{"compound": "BeLi2Cl4", "space_group": "R-3, #148", "system": "temperature: 300", "method": "Boltzmann equation in PET-MAD, on a structure that the potential relaxed and DFT didn't", "share of the lattice thermal conductivity that is tunnelling between modes at 300 K by the Boltzmann equation in a learned potential [%]": 48, "share of the heat-carrying phonons' scattering that is by four-phonon collisions at 300 K by the Boltzmann equation in a learned potential [%]": 22, "free path beyond which half of the heat is carried at 300 K by the Boltzmann equation in a learned potential [nm]": 7.1}
{"compound": "Zr2PdSe2S2", "space_group": "Pm, #6", "method": "vdW-DF3-opt2", "volume [Å³ per atom]": 22}
{"compound": "HgLi2Br4", "space_group": "I-42m, #121", "method": "GGA-PBEsol", "largest longitudinal piezoelectric stress coefficient [C/m²]": 0.23, "largest longitudinal piezoelectric strain coefficient [pC/N]": 16.0, "largest longitudinal piezoelectric voltage coefficient [mV m/N]": 250.8, "largest piezoelectric shear coefficient [pC/N]": 43.5, "hydrostatic piezoelectric coefficient [pC/N]": 0.0, "largest coupling of a longitudinal thickness vibration [%]": 4.1}
{"compound": "CsNaAu2Te2", "space_group": "Ibam", "method": "vdW-DF3-opt2", "formation energy [eV per atom]": -0.6}